Simulation summary

compound  symmetry  theory  plasma energy ħω_p [eV]  RMS Fermi velocity [×10⁵ m/s]  ρλ [×10⁻¹⁶ Ω m²]  lowest plasma frequency ωp [eV]  largest intraband plasma frequency [eV]  ρλ product along the best axis [×10⁻¹⁶ Ω m²]
Hf4 Pd1  I4/mmm, no. 139  DFT (r2SCAN)  3.59  3.35  13.7  3.27  3.74  12.8